First-principles data

Task: estimate the DFT (r2SCAN) result for tetragonal Ca1 N1 Pd1 (P4_2/mmc, tetragonal).
Answer: EFG Vzz (Ca) -0.61 ×10²¹ V/m², Ca-site field-gradient asymmetry parameter 0.00, abs(CQ) for Ca 0.603 MHz, frequency of the uppermost Ca NQR line 0.129 MHz, EFG Vzz (N) -1.42 ×10²¹ V/m² and N-site field-gradient asymmetry parameter 0.17

Q: What does r2SCAN shifted to the HSE06 gap give for cubic F6 In3 Na1 (Fm-3m, cubic)?
A: The direct absorption edge (α = 10 μm⁻¹) is 4.31 eV, the coefficient of direct absorption for 589 nm light is 0.00 per μm and the ideal PCE at 0.5 μm absorber thickness (direct transitions only) is 0.0 %.

Q: What does r2SCAN+rVV10 give for tetragonal Ag1 Bi2 Ca1 (P4/mmm, tetragonal)?
A: The unscreened free-carrier plasma energy ħω_p is 7.47 eV, the lowest principal unscreened plasma frequency is 5.33 eV, the lowest-energy plasmon is 11.67 eV, the Q_LSP (−ε′/ε″) at 633 nm is 0.80, the solar absorptivity of the opaque material is 29 % and the visible light transmission (VLT) through a 10 nm film is 39 %.

Task: estimate the DFT (r2SCAN) result for ScMg2In (Cmcm).
Answer: V/N 21.9 Å^3/atom